First-principles data

formula	case	theory	remark	result
low-density a-InGaZnO4 (ρ = 5.24 g/cm³)	O atom (bonded to 3 In at 2.04 to 2.15 Å), quenched sample no. 8, free of defects	r2SCAN meta-GGA	such values missed their lab check; a learned potential made the glass	¹⁷O QCC (C_Q) 5.19 MHz; η_Q 0.55
non-crystalline SiO2 with 4.1 surface OH groups per square nanometer	reaction [C6H4N3]* + HfCp(NMe2)3 → NMe2* + [C6H4N3]Hf(C5H5)(NMe2)2 (HfCp(NMe2)3 = (cyclopentadienyl)tris(dimethylamido)hafnium) at a full inhibitor layer of benzotriazole (bound by benzotriazole + OH* → C6H4N3* + H2O; 2.1 per nm²), less one molecule per cell,, 1.45 nm² supercell	rev-vdW-DF2//r2SCAN+rVV10	not checked against measurements; an unconfirmed saddle; one patch of a glass that a learned potential made; the reference layer relaxed to a lower form; the slab has a lower form	TS energy relative to separated reactants -0.04 eV; activation barrier relative to the adsorbed state 0.83 eV